First-principles data

Compound	Symmetry	System	Functional	Result
Cd₂Zn₄S₃Te₃	P3m1	-	HSE	unit-cell edge length a 4.191 Å; c 20.69 Å
MgZnSiO₄	C2/m	In_Si, site fraction 1/4	WC	net spin magnetic moment per cell 1 Bohr magnetons; highest spin magnetic moment among all atomic sites 0.231 Bohr magnetons
YNb2B6	-	(10-10) film, about 14 Å thick ({11-20} on the underlying hexagonal axes)	HISS	calculated band gap 0.00 eV
HgGeS	-	slab cut parallel to the (112̄0) plane, thickness ~9 Å, Pb replacing the outermost Ge atoms	HSE	ionisation energy 4.27 eV
CsYSnCl₆	P312	-	SevenNet-0 (machine-learned potential)	formation energy per atom -1.92 eV atom⁻¹
ZrNiGe2	P4/nmm	-	HISS	mean density of states in a window of roughly ±0.4 eV centred on E_F 0.398 states/eV per atom
Au5Cu4Ge	P4/mmm	-	PET-OMat-S (machine-learned potential)	formation energy per atom -0.03 eV atom⁻¹
(001)-oriented Ca₂SiO₄ surface	C2/c	thickness t = 8.9 Å	HISS	electron affinity χ 1.93 eV
Hf2Zr3N5	I4/mmm	(001) surface, 11.3 Å film	HSE	vacuum work function 2.12 eV
ordered Hf₀.₅Ti₀.₅Te₂	Imma	-	PET-OMAD-S (machine-learned potential)	cell volume per atom 27.7 A^3/atom
RhCoCuAl₃	Amm2	-	PBEsol+DMFT	calculated band gap 0.00 eV
AgAu₅Cu₁₀	Immm	-	EAM (force field)	VRH shear modulus G 24.52 GPa; VRH Young's modulus 68.82 GPa; highest Γ-point phonon frequency of the simulation cell 212.6 cm-1; energy relative to the composition-weighted average of Au₃Cu₅ and Ag₃Cu₅ in their Cmmm forms -2.191 meV atom⁻¹; Poisson's ratio (Hill) 0.404; longitudinal wave velocity of the polycrystalline aggregate 3.434 km/s